formula; symmetry; theory; hole mass (harmonic mean over directions) [m_e]; shear modulus (Hill average) [GPa]; Young's modulus (Hill average) [GPa]; elastic constant C11 [GPa]; elastic constant C12 [GPa]
ordered Cd0.75Mg0.25S0.75Se0.25; R3m, No. 160; DFT-PBEsol; 0.367; 16.83; 46.03; 85.83; 46.63